compound & case & method & remark & thermochemical threshold energy at 0 K [eV] \\
\hline
gas-phase dissociative electron attachment e⁻ + WOCl4(thf) → WOCl3(thf)⁻ + Cl & thf: tetrahydrofuran & r2SCAN-D4//ωB97X-D3(BJ) & not checked against measurements; a ground state's spin is unsure & 1.59 \\
the gas-phase ion-pair formation e⁻ + NbF5(NCMe) → NbF4(NCMe)⁺ + F⁻ + e⁻ & NCMe: acetonitrile & r2SCAN-D4//ωB97X-D3(BJ) & not checked against measurements & 8.83 \\
gas-phase dissociative ionization e⁻ + Te(NEt2)(OH) → Te(NEt2) + OH⁺ + 2 e⁻ & - & ωB97M-V//ωB97X-D3(BJ) & not checked against measurements & 15.68 \\
gas-phase dissociative ionization e⁻ + SeMe(NHtBu) → SeMe⁺ + NHtBu + 2 e⁻ & - & r2SCAN-D4//ωB97X-D3(BJ) & not checked against measurements & 10.92 \\
gas-phase dissociative electron attachment e⁻ + TeMePh → TeMe + Ph⁻ & - & r2SCAN-D4//ωB97X-D3(BJ) & not checked against measurements & 1.64 \\
the gas-phase dissociative electron attachment e⁻ + PtCl2(PMe3) → PtCl2⁻ + PMe3 & - & B2GP-PLYP-D3(BJ)//ωB97X-D3(BJ) & not checked against measurements & -0.18 \\
gas-phase dissociative electron attachment e⁻ + YH(NMe2)2 → Y(NMe2)2 + H⁻ & - & ωB97M-V//ωB97X-D3(BJ) & not checked against measurements & 2.40 \\
gas-phase dissociative electron attachment e⁻ + Pt(MeCp)Me2(NH2) → Pt(MeCp)Me2 + NH2⁻ & - & ωB97M-V//ωB97X-D3(BJ) & not checked against measurements & 1.41 \\
gas-phase dissociative electron attachment e⁻ + In(MeCp)Me → In(MeCp)⁻ + CH3 & - & CCSD(T)//ωB97X-D3(BJ) & not checked against measurements & 0.41 \\
gas-phase ion-pair formation e⁻ + TeH(NHtBu) → Te(NHtBu)⁺ + H⁻ + e⁻ & - & PBE0-D3(BJ)//ωB97X-D3(BJ) & not checked against measurements; a ground state's spin is unsure & 9.33 \\
gas-phase dissociative ionization e⁻ + SeMe(OtBu) → SeMe + OtBu⁺ (rearranged) + 2 e⁻ & - & B2GP-PLYP-D3(BJ)//ωB97X-D3(BJ) & not checked against measurements & 8.13 \\
gas-phase dissociative electron attachment e⁻ + Co(acac)(C2H4) → Co(C2H4)⁻ + acac & acac: acetylacetonato & ωB97M-V//ωB97X-D3(BJ) & not checked against measurements; a ground state's spin is unsure; spin-contaminated & 4.30 \\
gas-phase ion-pair formation e⁻ + SiCl(NMe2) → SiCl⁻ + NMe2⁺ (rearranged) + e⁻ & - & CCSD(T)//ωB97X-D3(BJ) & not checked against measurements & 8.60 \\
gas-phase dissociative electron attachment e⁻ + SbMe2(NEt2) → SbMe2⁻ + NEt2 & - & PBE0-D3(BJ)//ωB97X-D3(BJ) & not checked against measurements & 1.29 \\
gas-phase dissociative electron attachment e⁻ + GeMe2(OMe)2 → GeMe(OMe)2⁻ + CH3 & - & CCSD(T)//ωB97X-D3(BJ) & not checked against measurements & 1.49 \\
the gas-phase dissociative ionization e⁻ + Ir(iPr-amd)(C2H4) → Ir(iPr-amd)⁺ + C2H4 + 2 e⁻ & iPr-amd: N,N'-diisopropylacetamidinato & B2GP-PLYP-D3(BJ)//ωB97X-D3(BJ) & not checked against measurements & 8.50 \\
gas-phase dissociative electron attachment e⁻ + LaCl2(NHtBu) → LaCl2⁻ + NHtBu & - & r2SCAN-D4//ωB97X-D3(BJ) & not checked against measurements & 2.58 \\
gas-phase dissociative electron attachment e⁻ + Ni(vtms)(CO)3 → Ni(vtms)(CO)2⁻ + CO & vtms: vinyltrimethylsilane & r2SCAN-D4//ωB97X-D3(BJ) & not checked against measurements; the double hybrid and the other functionals disagree & 0.17 \\
the gas-phase ion-pair formation e⁻ + LaEt3 → LaEt2⁺ + C2H5⁻ + e⁻ & - & ωB97M-V//ωB97X-D3(BJ) & not checked against measurements & 7.59 \\
gas-phase dissociative electron attachment e⁻ + MgCp(SiH3) → MgCp + SiH3⁻ & - & r2SCAN-D4//ωB97X-D3(BJ) & not checked against measurements & 1.15 \\
the gas-phase dissociative ionization e⁻ + C2F5CH2OH → CF3CF2CHOH⁺ + H + 2 e⁻ & parent molecule: 2,2,3,3,3-pentafluoro-1-propanol & CCSD(T)//ωB97X-D3(BJ) & - & 12.21 \\
the gas-phase dissociative ionization e⁻ + AsH2(hmds) → AsH(hmds) + H⁺ + 2 e⁻ & hmds: bis(trimethylsilyl)amido & r2SCAN-D4//ωB97X-D3(BJ) & not checked against measurements & 16.35 \\
gas-phase dissociative electron attachment e⁻ + La(SiMe3)Cl2 → La(SiMe3)Cl + Cl⁻ & - & B2GP-PLYP-D3(BJ)//ωB97X-D3(BJ) & not checked against measurements & 1.93 \\
gas-phase dissociative ionization e⁻ + Ti(NHMe)(NMe2)3 → Ti(NHMe)(NMe2)2 + NMe2⁺ (rearranged) + 2 e⁻ & - & B2GP-PLYP-D3(BJ)//ωB97X-D3(BJ) & not checked against measurements & 9.32 \\
gas-phase dissociative electron attachment e⁻ + SnMe3(OMe) → SnMe2(OMe)⁻ + CH3 & - & CCSD(T)//ωB97X-D3(BJ) & not checked against measurements & 0.97 \\
the gas-phase dissociative ionization e⁻ + Mn(EtCp)(OH) → Mn(OH) + EtCp⁺ + 2 e⁻ & - & r2SCAN-D4//ωB97X-D3(BJ) & not checked against measurements; a ground state's spin is unsure & 10.76 \\
gas-phase ion-pair formation e⁻ + Si(OMe)3(acac) → Si(OMe)2(acac)⁺ + OCH3⁻ + e⁻ & acac: acetylacetonato & r2SCAN-D4//ωB97X-D3(BJ) & not checked against measurements & 6.97 \\
gas-phase dissociative ionization e⁻ + SbCl2(NEt2) → SbCl2⁺ + NEt2 + 2 e⁻ & - & CCSD(T)//ωB97X-D3(BJ) & not checked against measurements & 10.76 \\
gas-phase dissociative electron attachment e⁻ + ZnCpMe → ZnMe⁻ + Cp & - & CCSD(T)//ωB97X-D3(BJ) & not checked against measurements & 2.54 \\
the gas-phase ion-pair formation e⁻ + Mg(OH)(acac) → Mg(acac)⁺ + OH⁻ + e⁻ & acac: acetylacetonato & ωB97M-V//ωB97X-D3(BJ) & not checked against measurements & 9.09 \\
gas-phase dissociative electron attachment e⁻ + Cu(dmae)2 → Cu(dmae)⁻ + dmae & dmae: 2-dimethylaminoethoxo & PBE0-D3(BJ)//ωB97X-D3(BJ) & not checked against measurements & 3.08 \\
the gas-phase dissociative electron attachment e⁻ + TiCl3(dmae) → TiCl3 + dmae⁻ & dmae: 2-dimethylaminoethoxo & ωB97M-V//ωB97X-D3(BJ) & not checked against measurements & 2.50 \\